Simulation summary

Within r2SCAN+rVV10, triclinic Cr2I3Br3 [P1] is found to have a formation energy of -0.85 eV/atom.
AgAuF8 [P-1] was studied in PBE, where its computed band gap equals 0.11 eV.
Within rev-vdW-DF2, orthorhombic TiTe3 [Cmcm] is found to have a density of 6.85 g/cm³, an energy above competing phases of 73 meV/atom and a states at Fermi level of 0.64 per eV per atom.
Within PBE, Cs2HfI6 [Fm-3m] is found to have a density of 4.63 g/cm³, an energy above competing phases of -49 meV/atom and a cohesive energy of 3.02 eV/atom.
KCo2S2 [I4/mmm] was studied in r²SCAN, where its density equals 3.98 g/cm³, its energy above competing phases equals 17 meV/atom, its cohesive energy equals 3.98 eV/atom and its states at Fermi level equals 0.38 per eV per atom.
trigonal Y2GeI2 [P-3m1] was studied in PBE, where its volume equals 36.0 Å³/atom.
TaOCl2 [P6/mmm] (start: HSE06) was studied in derived from G0W0@HSE06, where its widening of HSE06's gap by G0W0 equals 1.02 eV.
Within r2SCAN+rVV10, trigonal NaNiRuF6 [P312] is found to have a largest atomic moment of 1.70 μB, a magnetisation of 0.00 T and a lead of parallel spins over the best other order of -0.4 meV per magnetic atom.
Within r2SCAN+rVV10, MnCoPt2 [I-4m2] is found to have a density of 14.98 g/cm³, an energy above competing phases of 121 meV/atom, a cohesive energy of 5.52 eV/atom and a states at Fermi level of 0.60 per eV per atom.
Within PBE, rhombohedral LaNb6S8 [R-3] is found to have a magnetic moment of 0.00 μB/atom.
tetragonal La2Cr2O3Se2 [I4/mmm] was studied in r²SCAN, where its density equals 6.19 g/cm³, its energy above competing phases equals 57 meV/atom and its cohesive energy equals 5.62 eV/atom.
AgP2 [P21/c] was studied in r2SCANh, where its computed band gap equals 1.28 eV.